{"formula": "Hf₂TiSiO₈", "sg": "I4̄m2, No. 119", "xc": "DFT-LDA", "remark": "doubtful: it includes the strain energy of another functional's geometry", "energy of mixing from HfSiO4 and HfTiO4 in the I41/amd structure [meV/atom]": 10.71}